Computed values

r2SCAN+U+rVV10 run on NaFeI₄ (space group I-4) finished: average volume per atom = 42.5 A^3/atom
r2SCAN+SOC run on TlAcBi₂O₆ (space group R3) finished: spin splitting ΔE_VB = 61 meV, spin-orbit-induced spin splitting in the conduction band = 200 meV
r2SCAN+U run on CoCrO₄ (space group Cmcm) finished: Co 3d PDOS per atom integrated over occupied states = 7.1, band center ε_3d − E_VBM of occupied Co states = -2.69 eV, Cr 3d PDOS per atom integrated over occupied states = 3.9, band center ε_3d − E_VBM of occupied Cr states = -4.54 eV, O 2p PDOS per atom integrated over occupied states = 4.8, band center ε_2p − E_VBM of occupied O states = -3.33 eV
r²SCAN run on Li₄Pd₃PtO₈ (space group C2/m) finished: average volume per atom = 10.3 A^3/atom
r2SCAN+U+rVV10 run on RbSrMnBr5 (space group C2/c) finished: N_v at 300 K = 5.2e+19 per cm³, energy offset ΔE to the next same-spin valence band = 0.01 eV, energy separation between the spin-up and spin-down valence-band maxima = 0.36 eV
r2SCAN+SOC run on K₂Ge(IO₃)₆ (space group R-3) finished: spin splitting ΔE_VB = 0.00 meV, linear-in-k valence-band spin-splitting parameter = 0.00 eV Å, spin-orbit-induced spin splitting in the conduction band = 0.00 meV, linear spin-splitting coefficient of the conduction band = 0.00 eV Å
r²SCAN run on Ir₂ZrAl (space group I4/mmm), iridium-193 Mössbauer spectra finished: Ir IS vs. Ir metal = 0.29 mm/s
r2SCAN+rVV10 run on BaInGeF (space group P4/nmm) finished: unsigned quadrupole coupling constant (QCC) of In = 101 MHz, highest nuclear quadrupole resonance frequency of indium = 16.8 MHz, electric field gradient (EFG) V_zz at fluorine nuclei = -0.19 ×10²¹ V/m², η_Q(F) = 0.00
r2SCAN+rVV10 run on C₁₂H₁₂Ag₂N₈Zn (space group P-42₁c) finished: stiffness coefficient c11 = 46.2 GPa, stiffness coefficient c12 = 10.1 GPa, stiffness coefficient c13 = 16.2 GPa, stiffness coefficient c33 = 27.7 GPa, stiffness coefficient c44 = 11.0 GPa, stiffness coefficient c66 = 8.0 GPa
HSE06 run on Ag₅Rh₂F₁₂ (space group C2/m) finished: calculated E_g (direct) = 1.93 eV
r²SCAN run on V₂Pd₈Ga (space group C2/m) finished: avg. Bader charge (V) = 1.20 e, avg. Bader charge (Pd) = -0.38 e, avg. Bader charge (Ga) = 0.63 e
r2SCAN+U run on ZnNpF₆·3H₂O (space group C2/c) finished: Zn 3d PDOS per atom integrated over occupied states = 10, band center ε_3d − E_VBM of occupied Zn states = -3.74 eV, Np 6d PDOS per atom integrated over occupied states = 1.2, band center ε_6d − E_VBM of occupied Np states = -4.39 eV, Np 5f PDOS per atom integrated over occupied states = 3.5, band center ε_5f − E_VBM of occupied Np states = -0.77 eV